Computed values

When P on Al's site in wurtzite AlN (space group P63mc) (net spin 1 μB at charge -1 and 0 μB at charge -2) is calculated with hybrid DFT (HSE06) (remark: one charge is never the lowest (negative U); such values missed their lab check), the emission width at 0 K (hole capture at charge -2) is 0.55 eV.
When a Zn atom (bonded to 4 O; 3.81 Å from the defect) at an O vacancy holding one H (charge +1; as H on metal; the missing O was bonded to 3 Zn; nearest metals Zn at 1.7 Å, Zn at 1.8 Å, Zn at 2.7 Å, Zn at 2.9 Å and Zn at 3.2 Å) in amorphous In-Zn-O with In:Zn = 1:2 is calculated with DFT (r2SCAN) (remark: not checked against measurements; a learned potential made the glass; without the cell's charged background, about 0.2 eV higher per unit of positive charge; with the core hole its sign may differ), the initial-state Zn 1s binding-energy shift (relative to its element's mean in the defect-free film) is -0.08 eV and the initial-state Zn 1s binding-energy shift (relative to the same atom without the defect) is -0.11 eV.
When the nitrogen vacancy with an added fluorine atom near the interface of HfO$_2$ deposited on GaN(0001) (1.5 Å into the GaN from interface 1, the Ga face, (0001), of GaN against HfO2) is calculated with TASK (remark: one site in one model; includes a wider rearrangement of the stack; its depth differs with its charge; the same calculation in HSE06 missed its lab check), the transition level above valence band of GaN (+2/0) is 2.20 eV.
When an O atom (bonded to 2 In and 1 Ga; 3.41 Å from the defect) at an O vacancy with one H 4.0 Å away (charge -1; as H on metal; the missing O was bonded to 1 In, 1 Ga and 1 Zn; the metals nearest to the vacant site are Ga at 1.4 Å, In at 1.7 Å, Zn at 2.2 Å, Zn at 3.3 Å and In at 3.5 Å) in amorphous InGaZnO$_4$ (a-InGaZnO$_4$) is calculated with HSE06 on r2SCAN geometries (remark: such values missed their lab check; a learned potential made the glass; metals trap two of the electrons, and in HSE06 such forms are almost never as stable as charge +1), the quadrupole coupling C_Q of ¹⁷O is 4.06 MHz.
When Ni in place of one Mo atom 2.4 Å below the Si-terminated hexagonal MoSi2(10-11) surface is calculated with rev-vdW-DF2 (remark: this method missed its lab check on pure metals), the substitution energy (Ni taken from ferromagnetic solid Ni, Mo returned to solid Mo) is 0.90 eV and the segregation energy (from the like site 4.6 Å deep, negative if this site is favored) is -0.72 eV.
When an O atom (neighbours Ga at 1.87 Å (which has 4 O), Ga at 1.92 Å (4 O), Ga at 1.93 Å (3 O); 2.7 Å from the defect) at an O vacancy holding one H (charge 0; as H on metal; the missing O was bonded to 1 In and 2 Ga; nearest metals Ga at 1.7 Å, In at 2.2 Å, Ga at 2.9 Å, Ga at 3.2 Å and Ga at 3.6 Å) in non-crystalline In–Ga–Zn oxide with [In]:[Ga]:[Zn] = 1:4:1 is calculated with HSE06 on r2SCAN geometries (remark: not checked against measurements; a learned potential made the glass; it may ionize in a larger cell; this form is never the stable one in HSE06), the isotropic ¹⁷O hyperfine coupling is -157 MHz, the principal ¹⁷O hyperfine value (smallest in size) is -142 MHz, the principal ¹⁷O hyperfine value (middle in size) is -144 MHz and the principal ¹⁷O hyperfine value (largest in size) is -186 MHz.
When W on Hf's site next to interstitial O in monoclinic HfO2 (space group P21/c) (charge +1, spin 1/2, about C1 symmetry) is calculated with r2SCAN on HSE06 geometries (remark: this charge is never the stable one), the net spin on all the Hf atoms is -0.04 electrons, the net spin on all the O atoms is 1.04 electrons and the net spin on all the W atoms is 0.00 electrons.
We ran DFT (r2SCAN) on the C$_{\mathrm{Si}}$–Cl$_{\mathrm{C}}$ complex in 4H-SiC (on the hexagonal site of C and the quasi-cubic site of Si, net spin 1 μB at charge +2 and 0 μB at charge +1, in a metastable form at charge +2) (remark: such values missed their lab check) and found that its relaxation energy (charge +2, from the geometry of charge +1) is 0.64 eV, its Huang Rhys factor (charge +2, from the geometry of charge +1) is 9.9, its effective phonon energy (charge +2, along the +2/+1 configuration coordinate) is 60 meV, its relaxation energy (charge +1, from the geometry of charge +2) is 0.37 eV, its Huang Rhys factor (charge +1, from the geometry of charge +2) is 6.4 and its effective phonon energy (charge +1, along the +2/+1 configuration coordinate) is 51 meV.
We ran r2SCAN ΔSCF on r2SCAN+rVV10 geometries on a surface O atom (bonded to 2 Ti, and to Hf of the adsorbate; 0.9 Å below the adsorbate-free surface's top heavy atom) beside intact adsorbed HfI4 on hydroxylated anatase TiO$_2$ (001) facet with 4.7 singly coordinated OH groups per nm² (coverage 0.78 per nm²) (remark: its lab check passed, but had no case like this; the real surface's full reconstruction is left out) and found that its core-level O 1s binding energy (from the vacuum level of the adsorbate-free surface, calibrated to one measured line) is 535.88 eV, its core-level O 1s binding-energy shift (relative to the substrate's own line) is 0.23 eV, its initial-state part of the O 1s shift (relative to the substrate's own line) is 0.16 eV and its final-state (screening) part of the O 1s shift (relative to the substrate's own line) is 0.07 eV.
We ran RPBE//r2SCAN+rVV10 on the reaction O-H* + Co(MeCp)2 → O-Co(MeCp)* + MeCpH (first ligand exchange) on α-cristobalite SiO$_2$(101) terminated by 4.9 non-geminal single silanol groups per nm² (1.63 nm² cell) (remark: not checked against measurements) and found that its adsorption energy before reaction (negative if bound) is 0.22 eV and its reaction energy (from the separated reactants to the adsorbed products, before desorption) is 1.48 eV.
We ran LAK on r2SCAN geometries on an O atom (bonded to 3 In; 3.11 Å from the defect) at an O vacancy with one H 3.3 Å away (charge -1; as H on metal; the missing O was bonded to 3 In; the metals nearest to the vacant site are In at 1.4 Å, In at 1.9 Å, In at 2.3 Å, In at 3.1 Å and In at 3.8 Å) in amorphous In$_2$O$_3$ (a-In$_2$O$_3$) (remark: such values missed their lab check; a learned potential made the glass; metals trap two of the electrons, and in HSE06 such forms are almost never as stable as charge +1) and found that its quadrupole coupling C_Q of ¹⁷O is 4.82 MHz.
We ran rev-vdW-DF2 on Al(iPr-amd)(CH3)2 adsorbed on Al/Cu-terminated θ-CuAl2(101) (iPr-amd: N,N'-diisopropylacetamidinate) and found that its shortest bond from adsorbate Al to surface Cu is 2.53 Å, its shortest bond from adsorbate Al to surface Al is 3.02 Å, its shortest bond from adsorbate C to surface Al is 2.51 Å, its shortest bond from adsorbate N to surface Al is 2.01 Å, its longest Al-C bond length within the adsorbate is 2.00 Å and its longest C-C bond length within the adsorbate is 1.53 Å.
When Al(hfac)I2 adsorbed on Al/Cu-terminated η2-CuAl(001) (axes b < c < a) (hfac: hexafluoroacetylacetonate) is calculated with RPBE//rev-vdW-DF2 (remark: the same calculation in rev-vdW-DF2 missed its lab check), the adsorption energy (negative if bound) is -0.79 eV and the formation energy (against Al(s), HI(g), H2O(g), CH4(g), HF(g) and H2(g)) is 7.18 eV.
We ran B3LYP-D4/C-PCM on the second transition-state structure of NH$_2$O⁻-induced Si-C bond rupture in aqueous Si(OH)$_2$F-CH$_3$ (low-k OSG cluster) (3 further explicit waters, etchant at 1 mol/L, associative path; at this point: Si-O forms and H transfer) and found that its Si-C distance (bond to the leaving group) is 1.909 Å, its magnitude of the imaginary frequency is 845 cm-1, its Si-O distance (forming bond) is 2.114 Å and its angle between the forming bond and the bond to the leaving group is 172 degrees.
We ran rev-vdW-DF2 on the band of the C-C stretch of CH3 bonded to C (mixed with the symmetric N-C stretch of CH bonded to two C and N; the 3rd highest in wavenumber of 3 such; one mode per cell) at the reacting site after the step SiH3(NiPr2) → SiH3* + NiPr2* on adsorbate-free Mo(110) (1.1 nm² cell) (remark: such values missed their lab check in r2SCAN+rVV10; the product may have lower forms) and found that its harmonic wavenumber is 739 cm-1.
When subsurface interstitial S under the Si-terminated NbSi2(10-12) surface (1.0 S atoms/nm², most stable site 2.15 to 4.3 Å deep) is calculated with rev-vdW-DF2 (remark: metastable, as a structure with a displaced host atom lies over 1 eV lower), the height of S above the clean surface's top atoms is -4.48 Å, the distance from S to the nearest Si is 2.26 Å, the distance from S to the nearest Nb is 2.62 Å and the Bader charge of S is -1.57 e.